Simulation summary

the transition state of the gas-phase ligand exchange Hf(CH3O)4 + AlH3 → HfH(CH3O)3 + AlH2(CH3O), singlet path, step 2 of 2
functional: ωB97X-D3(BJ)
Hf-O distance (bond that the reaction breaks): 3.57 Å
Hf-O Mayer bond order (bond that the reaction breaks): 0.03
Al-H distance (bond that the reaction breaks): 1.70 Å
Al-H Mayer bond order (bond that the reaction breaks): 0.52
Hf-H distance (bond that the reaction forms): 2.05 Å
Hf-H Mayer bond order (bond that the reaction forms): 0.41

third intermediate in the aqueous cleavage of the Hf-O bond of Hf(OH)3-OHf(OH)3 (a cluster model of HfO2) by H2PO4⁻, 3 further explicit waters, etchant at 1 mol/L, a path on which the metal first binds the new group; at this point: with the bond whole and a new group other than water on the metal
functional: B3LYP-D4/C-PCM
Hf-O distance (bond to the leaving group): 2.256 Å

third intermediate in the aqueous cleavage of the Hf-O bond of Hf(OH)3-OHf(OH)3 (a cluster model of HfO2) by H2O2 (keeping its O-O bond), 3 further explicit waters, etchant at 1 mol/L, a path on which the metal first binds the new group; at this point: with the bond whole and a new group other than water on the metal
functional: B3LYP-D4/C-PCM
Hf-O distance (bond to the leaving group): 2.185 Å

the first transition state in the aqueous cleavage of the Hf-O bond of Hf(OH)3-OHf(OH)3 (a cluster model of HfO2) by HF2⁻, 1 further explicit water, etchant at 1 mol/L, a path on which the metal first binds the new group; at this point: Hf-F forms
functional: B3LYP-D4/C-PCM
Hf-O distance (bond to the leaving group): 1.960 Å
magnitude of the imaginary frequency: 92 cm-1
Hf-F distance (forming bond): 3.071 Å
angle between the forming bond and the bond to the leaving group: 80 degrees

gas-phase reaction Hf(CH3O)3Cp + C6H5OH → Hf(OC6H5)(CH3O)2Cp + CH3OH, second reactant: a molecular model of a phenolic hydroxyl; surface modeled: an oxidised carbon mask, or a resist
functional: ωB97X-D3(BJ)
Hf-O distance (new bond in the first product): 1.98 Å
Hf-O Mayer bond order (new bond in the first product): 0.91
Hirshfeld charge on the Hf in the first product: 0.73 e
H-O distance (new bond in the second product): 0.96 Å
H-O Mayer bond order (new bond in the second product): 0.98

the first transition state in the aqueous cleavage of the Hf-O bond of Hf(OH)3-OHf(OH)3 (a cluster model of HfO2) by two HF, 3 further explicit waters, etchant at 1 mol/L, its parts already together, a path on which the metal first binds the new group; at this point: Hf-F forms and H transfer
functional: B3LYP-D4/C-PCM
Hf-O distance (bond to the leaving group): 2.143 Å
magnitude of the imaginary frequency: 76 cm-1
Hf-F distance (forming bond): 3.141 Å
angle between the forming bond and the bond to the leaving group: 77 degrees

the gas-phase reaction Hf(CH3)2Cp2 + Si(OH)(NH2)3 → Hf(OSi(NH2)3)(CH3)Cp2 + CH4, second reactant: a molecular model of a silanol on nitride; surface modeled: silicon nitride
functional: ωB97X-D3(BJ)
Hf-O distance (new bond in the first product): 1.96 Å
Hf-O Mayer bond order (new bond in the first product): 0.98
Hirshfeld charge on the Hf in the first product: 0.59 e
H-C distance (new bond in the second product): 1.10 Å
H-C Mayer bond order (new bond in the second product): 1.00

transition state of the gas-phase reaction Hf(CH3O)(MeCp)2(CH3) + HOSiH2OSiH2OH → Hf(OSiH2OSiH2OH)(MeCp)2(CH3) + CH3OH, singlet path; second reactant: a molecular model of a pair of neighbouring silanols; surface modeled: silica
functional: ωB97X-D3(BJ)
Hf-O distance (breaking bond): 2.24 Å
Hf-O Mayer bond order (breaking bond): 0.45
H-O distance (breaking bond): 1.16 Å
H-O Mayer bond order (breaking bond): 0.48
Hf-O distance (forming bond): 2.37 Å
Hf-O Mayer bond order (forming bond): 0.41

gas-phase reaction Hf(CH3O)3Cp + HOSiH2OSiH2OH → Hf(OSiH2OSiH2OH)(CH3O)2Cp + CH3OH, second reactant: a molecular model of a pair of neighbouring silanols; surface modeled: silica
functional: ωB97X-D3(BJ)
Hf-O distance (reacting bond in the first reactant): 1.94 Å
Hf-O Mayer bond order (reacting bond in the first reactant): 1.02
Hirshfeld charge on the Hf in the first reactant: 0.73 e
H-O distance (shorter reacting bond in the second reactant): 0.96 Å
H-O Mayer bond order (shorter reacting bond in the second reactant): 0.94
H-O distance (longer reacting bond in the second reactant): 0.97 Å

transition state of the gas-phase reaction Hf(MeCp)2(CH3)2 + HOSiH2OSiH2OH → Hf(OSiH2OSiH2OH)(MeCp)(CH3)2 + MeCpH, singlet path, step 2 of 2; path: direct proton transfer from the second OH; second reactant: a molecular model of a pair of neighbouring silanols; surface modeled: silica; MeCpH: 1-methylcyclopentadiene
functional: ωB97X-D3(BJ)
Hf-O distance (bond that the reaction forms): 2.21 Å
Hf-O Mayer bond order (bond that the reaction forms): 0.51
H-C distance (bond that the reaction forms): 1.10 Å
H-C Mayer bond order (bond that the reaction forms): 0.91
H-O distance (bond that the reaction forms): 1.18 Å
H-O Mayer bond order (bond that the reaction forms): 0.48

first transition state in the aqueous cleavage of the Hf-O bond of Hf(OH)3-OAl(OH)2(H2O) (a cluster model of doped or mixed HfO2) by HF with H3O⁺, 3 further explicit waters, etchant at 1 mol/L, its parts already together, a path on which the metal first binds the new group; at this point: Hf-F forms
functional: B3LYP-D4/C-PCM
Hf-O distance (bond to the leaving group): 2.127 Å
magnitude of the imaginary frequency: 126 cm-1
Hf-F distance (forming bond): 2.956 Å
angle between the forming bond and the bond to the leaving group: 141 degrees

gas-phase reaction Hf(N(CH3)2)3Cp + C6H5OH → Hf(OC6H5)(N(CH3)2)3 + CpH, second reactant: a molecular model of a phenolic hydroxyl; surface modeled: an oxidised carbon mask, or a resist
functional: ωB97X-D3(BJ)
Hf-O distance (new bond in the first product): 2.00 Å
Hf-O Mayer bond order (new bond in the first product): 0.91
Hirshfeld charge on the Hf in the first product: 0.73 e
H-C distance (new bond in the second product): 1.11 Å
H-C Mayer bond order (new bond in the second product): 0.92

second intermediate in the aqueous cleavage of the Hf-O bond of Hf(OH)3-OZr(OH)3 (a cluster model of doped or mixed HfO2) by F⁻, 3 further explicit waters, etchant at 1 mol/L, a path on which the metal first binds the new group; at this point: with the bond whole and a new group other than water on the metal
functional: B3LYP-D4/C-PCM
Hf-O distance (bond to the leaving group): 2.180 Å
Hf-F distance (new bond): 2.063 Å
angle between the new bond and the bond to the leaving group: 84 degrees

intermediate of the gas-phase reaction Hf(CH3O)3Cp + Si(NH2)4 → Hf(CH3O)2(NH2)Cp + Si(NH2)3(OCH3), singlet, with both the old and the new bonds; second reactant: a molecular model of an amino group; surface modeled: silicon nitride
functional: ωB97X-D3(BJ)
Hf-O distance (bond that the reaction breaks): 2.25 Å
Hf-O Mayer bond order (bond that the reaction breaks): 0.41
Si-N distance (bond that the reaction breaks): 1.79 Å
Si-N Mayer bond order (bond that the reaction breaks): 0.99
Hf-N distance (bond that the reaction forms): 2.39 Å
Hf-N Mayer bond order (bond that the reaction forms): 0.46

gas-phase reaction Hf(MeCp)2(CH3)2 + B(OH)(OSiH3)2 → Hf(OB(OSiH3)2)(MeCp)2(CH3) + CH4, second reactant: a molecular model of boron's hydroxyl; surface modeled: silica
functional: ωB97X-D3(BJ)
Hf-O distance (new bond in the first product): 1.99 Å
Hf-O Mayer bond order (new bond in the first product): 0.86
Hirshfeld charge on the Hf in the first product: 0.58 e
H-C distance (new bond in the second product): 1.10 Å
H-C Mayer bond order (new bond in the second product): 1.00

gas-phase reaction Hf(CH3O)3Cp + Si(OH)(NH2)3 → Hf(OSi(NH2)3)(CH3O)3 + CpH, second reactant: a molecular model of a silanol on nitride; surface modeled: silicon nitride
functional: ωB97X-D3(BJ)
remark: the new group bends back onto the metal, which a surface may not allow
Hf-O distance (new bond in the first product): 2.03 Å
Hf-O Mayer bond order (new bond in the first product): 0.85
Hirshfeld charge on the Hf in the first product: 0.81 e

gaseous HfOI⁻, singlet, anion of: iodooxohafnium
functional: ωB97X-D3(BJ)
Hf-O distance: 1.763 Å
Hf-I distance: 2.800 Å
I-Hf-O angle: 118 degrees

gas-phase reaction Hf(CH3O)(MeCp)2(CH3) + Si(OH)(NH2)3 → Hf(OSi(NH2)3)(MeCp)2(CH3) + CH3OH, second reactant: a molecular model of a silanol on nitride; surface modeled: silicon nitride
functional: ωB97X-D3(BJ)
Hf-O distance (new bond in the first product): 1.96 Å
Hf-O Mayer bond order (new bond in the first product): 0.97
Hirshfeld charge on the Hf in the first product: 0.58 e
H-O distance (new bond in the second product): 0.96 Å
H-O Mayer bond order (new bond in the second product): 0.98

the first transition state in the aqueous cleavage of the Hf-O bond of Hf(OH)3-OSi(OH)3 (a cluster model of a silicate of Hf) by HF, 3 further explicit waters, etchant at 1 mol/L, a path on which the metal first binds the new group; at this point: Hf-F forms
functional: B3LYP-D4/C-PCM
Hf-O distance (bond to the leaving group): 2.005 Å
magnitude of the imaginary frequency: 79 cm-1
Hf-F distance (forming bond): 3.099 Å
angle between the forming bond and the bond to the leaving group: 73 degrees

second intermediate in the aqueous cleavage of the Hf-O bond of Hf(OH)3-OSi(OH)3 (a cluster model of a silicate of Hf) by HCl, 3 further explicit waters, etchant at 1 mol/L, its parts already together, a path on which the metal first binds the new group; at this point: with the bond whole and a new group other than water on the metal
functional: B3LYP-D4/C-PCM
Hf-O distance (bond to the leaving group): 2.344 Å
Hf-Cl distance (new bond): 2.555 Å
angle between the new bond and the bond to the leaving group: 84 degrees

the gas-phase reaction HfI4 + Si(OH)(NH2)3 → Hf(OSi(NH2)3)I3 + HI, second reactant: a molecular model of a silanol on nitride; surface modeled: silicon nitride
functional: ωB97X-D3(BJ)
remark: the new group bends back onto the metal, which a surface may not allow
Hf-O distance (new bond in the first product): 1.94 Å
Hf-O Mayer bond order (new bond in the first product): 1.09
Hirshfeld charge on the Hf in the first product: 0.52 e

second transition state in the aqueous cleavage of the Hf-O bond of Hf(OH)3-OSi(OH)3 (a cluster model of a silicate of Hf) by HCl, 3 further explicit waters, etchant at 1 mol/L, its parts already together, a path on which the metal first binds the new group; at this point: 2 H transfers
functional: B3LYP-D4/C-PCM
Hf-O distance (bond to the leaving group): 2.216 Å
magnitude of the imaginary frequency: 691 cm-1

gaseous Hf(OiPr)2, name: diisopropoxohafnium
functional: ωB97X-D3(BJ)
Hf-O distance (center to ligand): 1.903 Å
O-Hf-O angle: 142 degrees

transition state in the aqueous cleavage of the Hf-O bond of Hf(OH)3-OSi(OH)3 (a cluster model of a silicate of Hf) by water, 3 further explicit waters, in pure water, hydrolysis; at this point: Hf-O breaks
functional: B3LYP-D4/C-PCM
Hf-O distance (bond to the leaving group): 3.164 Å
magnitude of the imaginary frequency: 65 cm-1

first transition state in the wet etching of HfO2 by F⁻(aq), modeled as Hf-O bond breaking in the Hf(OH)3-OHf(OH)3 cluster, 1 further explicit water, etchant at 1 mol/L, a path on which the metal first binds the new group; at this point: Hf-F forms
functional: B3LYP-D4/C-PCM
Hf-O distance (bond to the leaving group): 1.956 Å
magnitude of the imaginary frequency: 80 cm-1
Hf-F distance (forming bond): 3.177 Å
angle between the forming bond and the bond to the leaving group: 80 degrees

first transition state in the aqueous cleavage of the Hf-O bond of Hf(OH)3-OTi(OH)3 (a cluster model of doped or mixed HfO2) by HF2⁻, 3 further explicit waters, etchant at 1 mol/L, a path on which the metal first binds the new group; at this point: Hf-F forms
functional: B3LYP-D4/C-PCM
remark: the vibrations don't confirm a saddle
Hf-O distance (bond to the leaving group): 2.022 Å
Hf-F distance (forming bond): 3.186 Å
angle between the forming bond and the bond to the leaving group: 74 degrees

first transition state in the aqueous cleavage of the Hf-O bond of Hf(OH)3-OSi(OH)3 (a cluster model of a silicate of Hf) by HF with H3O⁺, 3 further explicit waters, etchant at 1 mol/L, its parts already together, a path on which the metal first binds the new group; at this point: Hf-F forms
functional: B3LYP-D4/C-PCM
Hf-O distance (bond to the leaving group): 1.994 Å
magnitude of the imaginary frequency: 116 cm-1
Hf-F distance (forming bond): 2.876 Å
angle between the forming bond and the bond to the leaving group: 76 degrees

gaseous Hf(OH), name: hydroxohafnium
functional: ωB97X-D3(BJ)
Hf-O distance: 1.884 Å

protonolysis reaction HfCl4(g) + H2O2(g) → Hf(OOH)Cl3(g) + HCl(g)
functional: ωB97X-D3(BJ)
Hf-O distance (new bond in the first product): 2.00 Å
Hf-O Mayer bond order (new bond in the first product): 1.27
Hirshfeld charge on the Hf in the first product: 0.67 e
H-Cl distance (new bond in the second product): 1.28 Å
H-Cl Mayer bond order (new bond in the second product): 0.99